DFT results

compound	symmetry	case	functional	volume per atom [A^3/atom]
TiGeO4	Cmmm	-0.75% [001] uniaxial strain	PBEsol	10